Simulation summary

intermetallic ScNi3 [R-3m, No. 166] by r2SCAN meta-GGA -> volume dependence of the magnetic moment, ∂ln m/∂ln V 2.32, K 167 GPa
intermetallic Fe5Zn2Al [I4/mmm, No. 139] by r2SCAN meta-GGA -> volume dependence of the magnetic moment, ∂ln m/∂ln V 0.51, K 153 GPa
HfNi7 [Fm-3m] by r2SCAN meta-GGA -> volume dependence of the magnetic moment, ∂ln m/∂ln V 0.99, K 198 GPa
CoRhAl2 [Fm-3m] by r2SCAN meta-GGA -> volume dependence of the magnetic moment, ∂ln m/∂ln V 3.01, K 185 GPa
Sc6Rh2O [P21/c] by r2SCAN meta-GGA -> volume dependence of the magnetic moment, ∂ln m/∂ln V 2.93, K 102 GPa
calcium manganese ruthenium oxide Ca2MnRuO6 [P21/c, No. 14] by r2SCAN+U -> volume dependence of the magnetic moment, ∂ln m/∂ln V 1.27, K 145 GPa
intermetallic ZrMn4Al8 [I4/mmm, No. 139] by r2SCAN meta-GGA -> volume dependence of the magnetic moment, ∂ln m/∂ln V 1.60, K 107 GPa
intermetallic CrAu3 [I4/mmm, No. 139] by r2SCAN meta-GGA -> volume dependence of the magnetic moment, ∂ln m/∂ln V 0.17, K 141 GPa
intermetallic TiMnRu2 [P4/mmm, No. 123] by r2SCAN meta-GGA -> volume dependence of the magnetic moment, ∂ln m/∂ln V 0.80, K 217 GPa
Sr2Ca8Mg [C2/m] by r2SCAN meta-GGA -> volume dependence of the magnetic moment, ∂ln m/∂ln V 0.26, K 16.5 GPa
zirconium iron phosphide ZrFe6P4 [P-6m2, No. 187] by r2SCAN meta-GGA -> volume dependence of the magnetic moment, ∂ln m/∂ln V 3.02, K 151 GPa
Ta2FeCoRh2Zn2 [P-4m2] by r2SCAN meta-GGA -> volume dependence of the magnetic moment, ∂ln m/∂ln V 4.06, K 193 GPa